Q: What does HSE give for the (10-10) surface of Zn6S5Se (P31m, #157) (5.7 Å film)?
A: The calculated bandgap is 3.7 eV.

Q: What does r²SCAN give for the (110) surface of Ta2MnFe (Fm-3m, #225) (4.3 Å film)?
A: The calculated bandgap is 0.0 eV.

Task: estimate the HSEsol result for the (110) surface of ScZrRh2 (Fm-3m, #225) (11.4 Å film).
Answer: calculated bandgap 0.0 eV

Q: What does PBEsol+D3 give for InAlTe3 (Cmc21, #36)?
A: The calculated bandgap is 0.6 eV.